First-principles data

With r²SCAN, we obtain for Zn8Ni4Sr (I4/mmm) a width of the photon-energy range with hyperbolic dispersion of 0.00 eV and an average interband ε₂ between 800 and 2500 nm of 27.
Calculations on CuCaGe3 (I4mm) with r²SCAN yield a width of the photon-energy range with hyperbolic dispersion of 0.00 eV and an average interband ε₂ between 800 and 2500 nm of 31.
With r²SCAN, we obtain for Ca3Pd2Sn3 (C2/m) a width of the photon-energy range with hyperbolic dispersion of 0.00 eV and an average interband ε₂ between 800 and 2500 nm of 34.
Calculations on Co5Fe3 (P4/mmm) with r²SCAN yield a width of the photon-energy range with hyperbolic dispersion of 0.00 eV and an average interband ε₂ between 800 and 2500 nm of 13.
With r²SCAN, we obtain for ZrTa2W (P4/mmm) a width of the photon-energy range with hyperbolic dispersion of 0.00 eV and an average interband ε₂ between 800 and 2500 nm of 35.
Calculations on Pt5Pd5Hf2 (C2/m) with r²SCAN yield a width of the photon-energy range with hyperbolic dispersion of 0.00 eV and an average interband ε₂ between 800 and 2500 nm of 45.
With r²SCAN, we obtain for YPd3Cu8 (P3m1) a width of the photon-energy range with hyperbolic dispersion of 0.00 eV and an average interband ε₂ between 800 and 2500 nm of 43.
With r²SCAN, we obtain for Pd15Ca2Sr2 (R-3m) a width of the photon-energy range with hyperbolic dispersion of 0.00 eV and an average interband ε₂ between 800 and 2500 nm of 40.
With r²SCAN, we obtain for AlNi8As2 (Immm) a width of the photon-energy range with hyperbolic dispersion of 0.00 eV and an average interband ε₂ between 800 and 2500 nm of 50.
Calculations on Au3RhCa2Ge4 (P-4m2) with r²SCAN yield a width of the photon-energy range with hyperbolic dispersion of 0.00 eV and an average interband ε₂ between 800 and 2500 nm of 31.
Calculations on GaPdSr (Pnma) with r²SCAN yield a width of the photon-energy range with hyperbolic dispersion of 0.00 eV and an average interband ε₂ between 800 and 2500 nm of 33.
Calculations on Zn3Cu2Rh2 (R-3m) with r²SCAN yield a width of the photon-energy range with hyperbolic dispersion of 0.00 eV and an average interband ε₂ between 800 and 2500 nm of 33.